First-principles data

YSeCl (space group Pmmn) | r²SCAN+rVV10 | field gradient Vzz (Y): -2.39 ×10²¹ V/m² | field gradient's asymmetry (Y): 0.18 | field gradient Vzz (Se): 2.35 ×10²¹ V/m² | field gradient's asymmetry (Se): 0.52 | field gradient Vzz (Cl): -3.85 ×10²¹ V/m² | field gradient's asymmetry (Cl): 0.66
Na3Y3ZrS8 (space group R-3m) | DFT (r2SCAN) | field gradient Vzz (Zr): 0.82 ×10²¹ V/m² | field gradient's asymmetry (Zr): 0.00 | quadrupole coupling size (Zr): 3.47 MHz | highest NQR line (Zr): 1.04 MHz
Ba8RhIr2 (space group C2/m) | r²SCAN+rVV10 | field gradient Vzz (Rh): 5.23 ×10²¹ V/m² | field gradient's asymmetry (Rh): 0.35
Cs8Au5At (space group I-4) | DFT (r2SCAN) | field gradient Vzz (At): 3.16 ×10²¹ V/m² | field gradient's asymmetry (At): 0.00
LaNi2Al9 (space group P6/mmm) | DFT (r2SCAN) | field gradient Vzz (La): -1.64 ×10²¹ V/m² | field gradient's asymmetry (La): 0.00 | quadrupole coupling size (La): 8.17 MHz | highest NQR line (La): 1.75 MHz | field gradient Vzz (Ni): -2.20 ×10²¹ V/m² | field gradient's asymmetry (Ni): 0.00
LaMnCuSi2 (space group I-4m2) | DFT (r2SCAN) | field gradient Vzz (La): 2.77 ×10²¹ V/m² | field gradient's asymmetry (La): 0.00 | quadrupole coupling size (La): 13.8 MHz | highest NQR line (La): 2.96 MHz | field gradient Vzz (Mn): -2.14 ×10²¹ V/m² | field gradient's asymmetry (Mn): 0.00
Cs2InVI6 (space group C2/m) | r²SCAN+U+rVV10 | field gradient Vzz (Cs): -0.55 ×10²¹ V/m² | field gradient's asymmetry (Cs): 0.69 | quadrupole coupling size (Cs): 0.046 MHz | highest NQR line (Cs): 0.009 MHz | field gradient Vzz (In): -0.62 ×10²¹ V/m² | field gradient's asymmetry (In): 0.93
MgNi9In2 (space group R-3m) | DFT (r2SCAN) | field gradient Vzz (Mg): 1.58 ×10²¹ V/m² | field gradient's asymmetry (Mg): 0.00 | quadrupole coupling size (Mg): 7.58 MHz | highest NQR line (Mg): 2.27 MHz | field gradient Vzz (In): 4.56 ×10²¹ V/m² | field gradient's asymmetry (In): 0.00
Sr3BiS4 (space group I4/mmm) | r²SCAN+rVV10 | field gradient Vzz (Bi): 97.3 ×10²¹ V/m² | field gradient's asymmetry (Bi): 0.00 | quadrupole coupling size (Bi): 993 MHz | highest NQR line (Bi): 166 MHz
Zr3CrMn8 (space group P1) | DFT (r2SCAN) | field gradient Vzz (Cr): 0.52 ×10²¹ V/m² | field gradient's asymmetry (Cr): 0.61 | quadrupole coupling size (Cr): 1.87 MHz | highest NQR line (Cr): 0.992 MHz
V6MoFe5 (space group Immm) | DFT (r2SCAN) | field gradient Vzz (Mo): 0.96 ×10²¹ V/m² | field gradient's asymmetry (Mo): 0.40 | quadrupole coupling size (Mo): 0.509 MHz | highest NQR line (Mo): 0.148 MHz
Ba2Mg6PdGa (space group R-3m) | DFT (r2SCAN) | field gradient Vzz (Ga): 0.03 ×10²¹ V/m²